crystal	space group	case	theory	remark	result
otherwise hydrogen-covered silicon (110) surface	-	reaction GeH4(g) → GeH3* + H* (dissociative adsorption) at two bonded surface atoms (bare Ge and bare Ge), 1.25 nm² surface cell	transition-state theory on r2SCAN+rVV10	this method missed its lab check on barriers	log10 of the rate of crossing the barrier in s⁻¹ (from the gas at 1 Torr, per free site, 400 °C) -0.5; log10 of the rate of crossing the barrier in s⁻¹ (from the gas at 1 Torr, per free site, 600 °C) 0.4; log10 of the rate of crossing the barrier in s⁻¹ (from the gas at 1 Torr, per free site, 800 °C) 1.0; log10 of the rate of crossing the barrier in s⁻¹ (from the gas at 1 Torr, per free site, 1000 °C) 1.4; log10 of the rate constant of crossing the barrier in s⁻¹ (from the adsorbed state, 400 °C) 6.7; log10 of the rate constant of crossing the barrier in s⁻¹ (from the adsorbed state, 600 °C) 8.0
amorphous sp² network of BN	-	reaction B-N + HF → B-F + H-N of one molecule with one B-N bond, final state of the reaction at one typical site: 1.42 Å bond, attacked B with 3 N neighbors, leaving N with 3 B neighbors, angles to the bond 102° and 115°	r2SCAN+rVV10	the glass is a bond-switching model; the molecule splits at another bond first; the attacked bond doesn't fully break	distance from the attacked B to the leaving N 1.56 Å; distance from the attacked B to the molecule's F 1.40 Å; distance from the molecule's F to the transferred H 2.35 Å; distance from the leaving N to the transferred H 1.03 Å
gaseous ZrF4(thf)	-	name: tetrafluoro(tetrahydrofuran)zirconium	ωB97X-D3(BJ)	-	Hirshfeld charge on the Zr atom 0.87 e; Hirshfeld charge on each F atom -0.29 e; Hirshfeld charge on the tetrahydrofuran ligand 0.28 e
reaction Mo(EtCp)2* + H* → Mo(EtCp)* + EtCpH* on Mo(110)	-	EtCpH: 1-ethylcyclopentadiene	r2SCAN+rVV10//rev-vdW-DF2	this method puts whole depositions too far uphill	reaction energy (each species adsorbed separately) 0.75 eV
hydroxylated α-Al₂O₃(0001) (15.3 bridging OH per nm²) with adsorbed SiCl₃	-	not dissociated, surface concentration 0.73E14 cm-2	r2SCAN+rVV10	a bond of the surface opens	deformation energy of the surface 1.39 eV; deformation energy of the adsorbate 1.26 eV; interaction energy of the deformed adsorbate and surface -3.64 eV; nonlocal dispersion term of the adsorption energy -0.38 eV; zero-point energy change on adsorption 0.02 eV; highest harmonic wavenumber of the adsorbate 625 cm-1
gas-phase dissociative ionization e⁻ + Ru(EtCp)Et → Ru(EtCp) + C2H5⁺ + 2 e⁻	-	-	PBE0-D3(BJ)//ωB97X-D3(BJ)	not checked against measurements	thermochemical threshold energy at 0 K 11.26 eV
a 6-atom Ag cluster on bare Ge(100), with buckled dimers (p(2×2))	-	lowest form found, unreacted with the surface	rev-vdW-DF2	the same calculation in r2SCAN+rVV10 missed its lab check; may include a change of the surface itself	binding energy per atom against isolated adatoms (positive if bound) 0.45 eV
wurtzite GaN with Li on 2.08% of the cation sites and Zr on 4.17% of the cation sites	-	stress-free, one quasi-random Ga45Zr2LiN48 cell	DFT (PBEsol)	not checked against measurements	lattice constant a 3.202 Å; lattice constant c 5.194 Å
adsorbate-free Ru(0001)	-	Ti atom (in ClTi; bonded to Cl, and to 3 Ru of the surface) of the adsorbed product of the step TiCl2* → TiCl* + Cl* (earlier: TiCl4 dissociates at its bond to Cl, then the fragment gives Cl to the face), adsorbed at an areal density of 0.99/nm²	r2SCAN ΔSCF on r2SCAN+rVV10 geometries	its lab check passed, but had no case like this; its calibration, in a metal, may not carry over; the product may have lower forms; less sure for a transition metal in a compound	core-level Ti 2p3/2 binding energy (from the Fermi level, calibrated to one measured line) 454.17 eV
alpha-quartz silicon dioxide	-	Au-on-Si substitution (AuSi), net spin moment: 1 μB for charge -2, 0 μB for charge -3, metastable defect configuration for charge -2	HSE06 hybrid DFT	an unsure charge correction; such values missed their lab check	relaxation energy (charge -2, from the geometry of charge -3) 1.34 eV; relaxation energy (charge -3, from the geometry of charge -2) 1.53 eV
amorphous Si₃N₄ surface with 4.3 NH₂ nm⁻² and 4.3 NH nm⁻²	-	reaction WF6 → WF5* + F* (opening one of the surface's Si-N bonds), lateral cell area 1.16 nm², under 10 Pa of gas	transition-state theory on optB88-vdW//r2SCAN+rVV10	r2SCAN+rVV10 missed its lab check on sticking probabilities; a higher saddle may lie on the way; an unconfirmed saddle; its edge-sharing tetrahedra may be unusually reactive; one patch of a glass that a learned potential made; the slab has a lower form; with estimated vibrations	log10 of the reverse rate constant in s⁻¹ (250 °C) 1.6
first transition state in the aqueous cleavage of the Si-C bond of SiF3-CH3 (a cluster model of a low-k organosilicate) by OH⁻ with N(CH3)4⁺	-	3 further explicit waters, etchant at 1 mol/L, its parts already together, associative path; at this point: Si-O forms and H transfer	B3LYP-D4/C-PCM	-	Si-C distance (bond to the leaving group) 1.819 Å; magnitude of the imaginary frequency 35 cm-1; Si-O distance (forming bond) 2.909 Å; angle between the forming bond and the bond to the leaving group 81 degrees
SnS-structured monolayer GeS	-	under +2% biaxial strain, homogeneous polarization switching with fixed lattice constants	HSE06 on r2SCAN+rVV10 geometries	not checked against measurements; not at this method's own saddle	switching barrier 615.60 meV per 4-atom cell
aqueous half-reaction [Fe(NH2OH)(H2O)5]³⁺ + e⁻ ⇌ [Fe(NH2OH)(H2O)5]²⁺	-	ligand, in any protonation state: hydroxylamine	ωB97M-V/SMD//B3LYP-D4 with no outer waters and a literature proton hydration energy	this method missed its lab check; the method's mean absolute error on like measurements is 0.49 V	standard reduction potential vs SHE 1.58 V
the gas-phase ligand exchange Rh(CH2CHCH2)3 + SiH2Cl2 → RhH(CH2CHCH2)2 + SiHCl2CH2CHCH2	-	-	ωB97M-V//ωB97X-D3(BJ)	not checked against measurements; part of the path wasn't followed, so the barrier may be higher	activation enthalpy at 298 K (from separated reactants, singlet path) 73.6 kJ/mol
amorphous In-Ga-Zn-O (In:Ga:Zn = 5:1:6)	-	Zn atom (bonded to 6 O; to 5 O without the defect; 2.45 Å from the defect) at interstitial H (charge -1; as a hydroxyl; nearest metals Zn at 2.5 Å, In at 2.6 Å, In at 2.6 Å, Ga at 2.7 Å and Zn at 2.9 Å)	r2SCAN meta-GGA	such values missed their lab check; a learned potential made the glass; it may ionize in a larger cell; metals trap two of the electrons, and in HSE06 such forms are almost never as stable as charge +1	quadrupole coupling C_Q of ⁶⁷Zn 4.9 MHz; field-gradient asymmetry η 0.38
isolated Mg⁰–Co⁰ atom pair	-	lowest state found, impact parameter b = 0, vs. Ecm	scalar-relativistic PBE0	not checked against measurements	distance of closest approach (at 1000 eV) 0.4298 Å; distance of closest approach (at 3000 eV) 0.2841 Å
a Si dangling bond (backed by two Ge and one O) near the interface of HfO2/SiO2 on Si0.75Ge0.25(001) strained to Si	-	0.4 Å into the Si0.75Ge0.25 from interface 4, the lower (001) face of Si0.75Ge0.25 against SiO2, total charge 0, reaction: Si-H + H2O → Si-OH + H2	RPBE	one path at one site in one model; not checked against measurements	energy of the initial state relative to the neutral passivated site alone and H2O in the gas -0.67 eV; energy of the transition state relative to the neutral passivated site alone and H2O in the gas 1.61 eV
dipolar dissociation (DD) channel e⁻ + SiBr₂I₂ → Br⁻ + [SiBrI₂]⁺ + e⁻ (gas phase)	-	-	r2SCAN-D4//ωB97X-D3(BJ)	not checked against measurements	thermochemical threshold energy at 0 K 7.62 eV
ZrMoP	P6̄2m	at the r2SCAN equilibrium geometry	r2SCAN + spin-orbit coupling	-	product ρλ of resistivity and mean free path (constant mean free path, along a) 41.5 ×10⁻¹⁶ Ω m²; product ρλ of resistivity and mean free path (constant mean free path, along c) 17.8 ×10⁻¹⁶ Ω m²; product ρλ of resistivity and mean free path (constant mean free path, from the conductivity's mean over directions) 28.7 ×10⁻¹⁶ Ω m²
the gas-phase dissociative ionization e⁻ + Ga(NH2)2 → Ga(NH2) + NH2⁺ + 2 e⁻	-	-	CCSD(T)//ωB97X-D3(BJ)	not checked against measurements	thermochemical threshold energy at 0 K 12.75 eV
amorphous silicon oxyfluoride (SiOF) whose F atomic fraction is 7% (represented by Si₃₆F₈O₆₈)	-	one H2 molecule, saddle-point configuration at one amorphous cell's Si8O8 ring bottleneck, nearest atom 2.4 Å from the center in the gas-free matrix, minimum penetrant–matrix distance H–O 2.51 Å	r2SCAN+rVV10	the glass is a bond-switching model	harmonic wavenumber of the guest with the glass held still (highest mode) 4430 cm-1; harmonic wavenumber of the guest with the glass held still (2nd highest mode) 560 cm-1; harmonic wavenumber of the guest with the glass held still (3rd highest mode) 250 cm-1; harmonic wavenumber of the guest with the glass held still (4th highest mode) 210 cm-1
gas-phase dissociation Rh(Me-amd)(cod) → Rh(cod) + Me-amd	-	Me-amd: N,N'-dimethylacetamidinato, cod: 1,5-cyclooctadiene	r2SCAN-D4//ωB97X-D3(BJ)	not checked against measurements	bond dissociation energy at 0 K 3.81 eV
ZnO (P63mc) with S on 6.25% of the O sites (2.6×10²¹ cm⁻³)	-	periodic array of neutral dopants, at the undoped r2SCAN lattice, no spin-orbit coupling	LAK on r2SCAN geometries	not checked against measurements	shift of the valence band edge on doping (aligned at the host's cores) 0.299 eV; spectral weight kept by the valence band edge 57 %; share of the valence band edge on S 20 %; shift of the conduction band edge on doping (aligned at the host's cores) 0.207 eV; spectral weight kept by the conduction band edge 94 %; share of the conduction band edge on S 2.4 %